Simulation summary

ThSc2Co in Pnma | r2SCAN+rVV10 | bulk modulus: 72 GPa
Ca3Mg7Pt4 in C2/m | r2SCAN | bulk modulus: 64 GPa